compound & space group & method & magnetic moment per atom [μ_B/atom] \\
\hline
FeTlRb2F6 & P2_1/c & r2SCAN+U & 0.00 \\
RhNi8S8 & Fm-3m & r²SCAN & 0.22 \\
FrRb2HgF6 & P21/c & r²SCAN & 0.00 \\
FeZr6S2 & Pnnm & r²SCAN & 0.00 \\
Rb2Zn3RuF12 & R-3m & r²SCAN & 0.11 \\
FrTlCuF6 & Imma & r²SCAN & 0.00 \\
NbMnCaSrO6 & I-4m2 & r2SCAN+U & 0.00 \\
Zr3Sc2Sb3 & P6_3/mcm & r²SCAN & 0.00 \\
Eu2TaN3 & Cmc21 & r²SCAN & 2.33 \\
BaSr3Pu2N6 & C2/m & r²SCAN & 0.00 \\
FeYPoO6 & P-31c & r2SCAN+U & 0.00 \\
TiNpBa2O6 & Fm-3m & r2SCAN+U & 0.00 \\
ReRaF6 & R-3m & r²SCAN & 0.38 \\
RhZnCuF6 & P4_2nm & r²SCAN & 0.00 \\
AmSF & P4/nmm & r²SCAN & 2.00 \\
Co6ScSi4 & P-6m2 & r²SCAN & 0.02 \\
Pt2Ti2Y & I4/mmm & r²SCAN & 0.00 \\
ZrTi2Mn & P4/mmm & r²SCAN & 0.00 \\
RhNi2Ti3 & P4/mmm & r²SCAN & 0.13 \\
Pb2PdEu & Cmcm & r²SCAN & 0.00 \\
CrAgTe2 & R3m & r2SCAN+rVV10 & 0.00 \\
VEuSi2O7 & C2 & r2SCAN+U & 0.73 \\
YTe & P6_3/mmc & r2SCAN+rVV10 & 0.00 \\
EuRh2Ga8 & Pbam & r²SCAN & 0.00 \\
Na2NiCl2F2 & C2/m & r2SCAN+U & 0.29 \\
MnCr3V6 & P2_1/m & r²SCAN & 0.00 \\
VNbEu2O6 & P2_1/c & r2SCAN+U & 0.00 \\
Zr3Am4O12 & P-1 & r²SCAN & 0.00 \\
NiScY & C2/m & r²SCAN & 0.11 \\
SnFe3Nb2 & P6_3/mmc & r²SCAN & 0.00 \\
KCeCuCl6 & C2/c & r2SCAN+rVV10 & 0.00 \\
Co2OF3 & C2/m & r2SCAN+U & 0.08 \\